Simulation summary

Ti₄InSbN₂ in P-6m2; HSE06 (remark: doubtful: it includes the strain energy of another functional's geometry); formation energy -1.1 eV/atom
Ti₅RhCo₄ in P4/mmm; BEEF-vdW (remark: doubtful: it includes the strain energy of another functional's geometry); formation energy -0.4 eV/atom